- a shorted capacitor of tetragonal (P4mm) BaTiO3 (001) between RuO2-ended SrRuO3(001) electrodes, 17 cation planes thick, ending in BaO, at -3% biaxial strain, cubic perovskite SrRuO3 strained to fit the film, abrupt single-domain model, at the interface that the polarization points away from: r2SCAN+rVV10 (remark: not checked against measurements) number of contacts per unit area between film Ba and electrode Ru atoms 27.0 per nm², minimum d(Ba–Ru) across the interface (film Ba, electrode Ru) 3.45 Å, mean interfacial bond length between film Ba and electrode Ru 3.45 Å, number of contacts per unit area between film Ba and electrode Sr atoms 6.8 per nm², minimum d(Ba–Sr) across the interface (film Ba, electrode Sr) 4.17 Å, mean interfacial bond length between film Ba and electrode Sr 4.17 Å